Q: What does r²SCAN give for ZrTiZn2Si4 (space group P4mm)?
A: The electronic density of states near the Fermi level (within about 0.2 eV) is 0.303 states/eV per atom.

Q: What does GGA-PBEsol give for Zn5SSe4 (space group I4/mmm)?
A: The formation enthalpy is -0.43 eV per atom.

Q: What does PET-OMat-S (machine-learned potential) give for ZrIn2Al (space group I4/mmm)?
A: The wavenumber of the lowest-lying optical phonon at the Brillouin zone centre (negative if imaginary) is 91.28 1/cm.

Q: What does OFR2 give for ZrV4W (space group F-43m) (P = 6 GPa)?
A: The mean atomic volume is 14.6 Å^3/atom.

Q: What does SCAN+rVV10 give for BaPtTe (space group I41md)?
A: The formation enthalpy is -1.31 eV per atom.

Task: estimate the SevenNet-l3i5 (machine-learned potential) result for Ca3Y2ScPt6 (space group C2).
Answer: aggregate shear-wave velocity V_S 1.623 km/s and Debye temperature from elastic wave velocities 194.3 K

Task: estimate the optPBE-vdW result for YRu (space group P63/mmc).
Answer: electronic density of states near the Fermi level (within about 0.2 eV) 0.440 states/eV per atom, mean magnitude of the group velocity on the Fermi surface 6.324 10⁵ m/s, Drude plasma energy ħω_p averaged over directions 5.158 eV, ab-plane unscreened plasma frequency 2.567 eV, c-axis Drude plasma frequency 8.164 eV and directionally averaged resistivity–mean free path product 14.95 10⁻¹⁶ Ω m²

Q: What does HSE06+D3(BJ) give for Hf2NbTe2 (space group I4/mmm) (remark: without LO-TO splitting)?
A: The highest-frequency Γ mode without LO–TO splitting is 243 1/cm.

Task: estimate the GGA-PBEsol result for TaMoRuPt (space group Ama2).
Answer: mean atomic volume 15.3 Å^3/atom

Task: estimate the optB88-vdW result for Ca2SeH2 (space group P-3m1).
Answer: CBM effective mass 0.52 m_0

Q: What does r²SCAN+D3(BJ) give for In2TeS4 (space group C2/m) (-0.75% biaxial strain in the (001) plane)?
A: The calculated band-gap energy is 1.16 eV.

Q: What does r²SCAN+D3(BJ)-ATM give for HfPd6Zn (space group P4/mmm)?
A: The electronic density of states near the Fermi level (within about 0.2 eV) is 0.731 states/eV per atom.